amorphous In-Ga-Zn-O (In:Ga:Zn = 1:2:1), Zn atom (bonded to 5 O; to 4 O without the defect; 3.90 Å from the defect) at an O vacancy holding one H (charge -1; as H on metal; the missing O was bonded to 1 In, 2 Ga and 1 Zn; nearest metals Zn at 1.8 Å, In at 2.2 Å, Ga at 2.4 Å, Ga at 3.1 Å and Zn at 3.4 Å) by r²SCAN (remark: such values missed their lab check; a learned potential made the glass; it may ionize in a larger cell; metals trap two of the electrons, and in HSE06 such forms are almost never as stable as charge +1) -> QCC C_Q for Zn-67 21.7 MHz, EFG asymmetry parameter η 0.40
amorphous In-Ga-Zn oxide (In:Ga:Zn = 5:1:3), Zn atom (bonded to 5 O; 3.80 Å from the defect) at an O vacancy (charge 0; the missing O was bonded to 3 In and 1 Ga; nearest metals In at 2.0 Å, In at 2.1 Å, In at 2.3 Å, Ga at 2.6 Å and In at 3.5 Å) by r²SCAN (remark: such values missed their lab check; a learned potential made the glass; it may ionize in a larger cell) -> QCC C_Q for Zn-67 -8.1 MHz, EFG asymmetry parameter η 0.37
amorphous In-Ga-Zn-O (In:Ga:Zn = 1:1:2), Zn atom (bonded to 4 O; 3.98 Å from the defect) at an O vacancy holding one H (charge +1; as H on metal; the missing O was bonded to 1 In, 1 Ga and 2 Zn; nearest metals Zn at 2.0 Å, Zn at 2.0 Å, In at 2.2 Å, Ga at 2.5 Å and Zn at 3.4 Å) by r²SCAN (remark: such values missed their lab check; a learned potential made the glass) -> QCC C_Q for Zn-67 24.2 MHz, EFG asymmetry parameter η 0.56
amorphous indium-zinc oxide (1:3 In:Zn), Zn atom (bonded to 4 O; 3.77 Å from the defect) at an O vacancy (charge +2; the missing O was bonded to 1 In and 3 Zn; nearest metals Zn at 1.7 Å, In at 2.0 Å, Zn at 2.6 Å, Zn at 3.1 Å and Zn at 3.2 Å) by r²SCAN (remark: such values missed their lab check; a learned potential made the glass) -> QCC C_Q for Zn-67 20.0 MHz, EFG asymmetry parameter η 0.80